Simulation summary

formula	method	remark	log10 of the forward rate constant in s⁻¹ (200 °C)	log10 of the forward rate constant in s⁻¹ (300 °C)	log10 of the forward rate constant in s⁻¹ (400 °C)	log10 of the backward rate constant in s⁻¹ (300 °C, per site at unit coverages)
decomposition of chemisorbed or physisorbed RuCl(CO) to surface-bound Ru(CO) and Cl on Al/Ru-terminated RuAl(110)	harmonic transition-state theory on rev-vdW-DF2	this method missed its lab check on barriers	7.4	8.4	9.2	12.4